Simulation summary

monoclinic PbB2SO2F2 [#8] / r2SCAN+rVV10 / avg. distance from O to its 2 NNs: 1.437 Å